Simulation summary

[GGA-PBE] lanthanum lutetium oxide (LaLuO₃) [P3m1]: formation energy = -3.40 eV per atom